Calculations on the reaction [C4H9O3P]H* + HfCp2Me2 → [C4H9O3P]Hf(C5H5)2Me* + CH4 (HfCp2Me2 = bis(cyclopentadienyl)dimethylhafnium) at a full inhibitor layer of butylphosphonic acid (bound by BuPO3H2 + OH* → PC4H10O3* + H2O; 3.4 per nm²) on amorphous SiO$_{2}$ with 4.1×10¹⁴ OH/cm² (surface cell area 1.45 nm²) with rev-vdW-DF2//r²SCAN+rVV10 (remark: not checked against measurements; one patch of a glass that a learned potential made; the slab has a lower form) yield a transition-state energy relative to the separated reactants of -0.06 eV, a ΔE‡ (from the adsorbed state) of 0.71 eV, a reaction energy to the adsorbed products, relative to the separated reactants of -1.78 eV and a net reaction energy with reactants and products at infinite separation of -1.96 eV.
Calculations on the reaction N-H* + HfCp(NMe2)3 → N-Hf(C5H5)(NMe2)2* + HNMe2 (HfCp(NMe2)3 = (cyclopentadienyl)tris(dimethylamido)hafnium) at a full inhibitor layer of 1,2,4-triazole (bound by triazole + NH2* → C2H2N3* + NH3; 3.4 per nm²) on amorphous Si3N4 with 4.3 NH2 and 4.3 NH per nm² (1.16 nm² cell) with HSE06-D3(BJ)//r²SCAN+rVV10 (remark: not checked against measurements; an unconfirmed saddle; its edge-sharing tetrahedra may be unusually reactive; one patch of a glass that a learned potential made; the slab has a lower form) yield a transition-state energy relative to the separated reactants of -0.16 eV, a ΔE‡ (from the adsorbed state) of 0.65 eV and a TS energy on the inhibited surface relative to that on the uninhibited surface, each at its best site of 0.43 eV.
With HSE06-D3(BJ)//r²SCAN+rVV10, we obtain for the reaction O-H* + HfCp2Cl2 → O-Hf(C5H5)2Cl* + HCl (HfCp2Cl2 = dichlorobis(cyclopentadienyl)hafnium) at a full inhibitor layer of aniline (bound by aniline + OH* → C6H6N* + H2O; 4.2 per nm²) on amorphous HfO$_{2}$ with 6.7×10¹⁴ OH/cm² (surface cell area 1.19 nm²) (remark: not checked against measurements; from a constrained structure, not a true saddle; one patch of a glass that a learned potential made) a transition-state energy relative to the separated reactants of 3.69 eV, a ΔE‡ (from the adsorbed state) of 4.48 eV and a TS energy on the inhibited surface relative to that on the uninhibited surface, each at its best site of 4.50 eV.
Calculations on the reaction HfCp(NMe2)3 → C11H22HfN3* + H* (by C-H scission; HfCp(NMe2)3 = (cyclopentadienyl)tris(dimethylamido)hafnium) at a full inhibitor layer of butanoic acid (bound by nPrCOOH → C4H7O* + O* + ½ H2; 4.0 per nm²) on W(110) (clean surface) (surface cell area 1.48 nm²) with rev-vdW-DF2//r²SCAN+rVV10 (remark: not checked against measurements) yield a transition-state energy relative to the separated reactants of 0.18 eV, a ΔE‡ (from the adsorbed state) of 1.05 eV and a TS energy on the inhibited surface relative to that on the uninhibited surface, each at its best site of 2.85 eV.
With r²SCAN+rVV10, we obtain for the reaction Si-N + H2O → Si-OH + H-N of one molecule with one Si-N bond in amorphous hydrogenated silicon nitride (SiN:H) with 20 atomic percent hydrogen (simulation cell Si$_{44}$N$_{62}$H$_{26}$) (attack on Si bonded to 4 N, cleaving one typical 1.71 Å bond to N that links 3 Si, at 111° and 131° to that bond) (remark: barely checked against measurements; the glass is a bond-switching model; other bonds change too; probably about 0.2 eV too low, to judge by coupled cluster on molecules; the attacked bond doesn't fully break) a transition state energy E$_{TS}$ (referenced to the free gas and pristine glass) of 1.93 eV and an activation energy E$_{a}$ from the lowest-energy pre-reaction state at the bond of 1.52 eV.
With rev-vdW-DF2//r²SCAN+rVV10, we obtain for the reaction Hf(NMe2)4 → Hf(NMe2)3* + NMe2* (Hf(NMe2)4 = tetrakis(dimethylamido)hafnium) at a full inhibitor layer of acetylacetone (enol) (bound by Hacac → C5H7O2* + ½ H2; 2.7 per nm²), less one molecule per cell, on Cu(111) (clean surface) (surface cell area 1.48 nm²) (remark: not checked against measurements; the inhibitors move aside, over an unknown barrier) a transition-state energy relative to the separated reactants of 0.33 eV, a ΔE‡ (from the adsorbed state) of 1.12 eV and a reaction energy to the adsorbed products, relative to the separated reactants of 0.31 eV.
With HSE06-D3(BJ)//r²SCAN+rVV10, we obtain for the reaction pyrrole → NC4H4* + H* (by N-H scission) on amorphous Al$_{2}$O$_{3}$ with 7.2×10¹⁴ OH/cm² (surface cell area 1.11 nm²) (remark: r2SCAN+rVV10 missed its lab check on barriers; one patch of a glass that a learned potential made; the slab has a lower form) a transition-state energy relative to the separated reactants of 0.32 eV.
Calculations on the reaction [C6H15O3Si]* + Ru(dmbd)(CO)3 → [C6H15O3Si]Ru(dmbd)(CO)2* + CO (Ru(dmbd)(CO)3 = tricarbonyl(2,3-dimethylbutadiene)ruthenium) at a full inhibitor layer of trimethoxy(propyl)silane (bound by Si(nPr)(OMe)3 → SiC6H15O3* + ½ H2; 1.9 per nm²) on bare Ru(0001) (1.57 nm² cell) with optB88-vdW//r²SCAN+rVV10 (remark: not checked against measurements) yield a transition-state energy relative to the separated reactants of 0.97 eV, a ΔE‡ (from the adsorbed state) of 1.64 eV, a reaction energy to the adsorbed products, relative to the separated reactants of 0.80 eV and a net reaction energy with reactants and products at infinite separation of 1.03 eV.